First-principles data

Within r²SCAN, the (001) surface of CaIr2Ge2 (space group I4/mmm) is found to have a work function φ of 2.27 eV.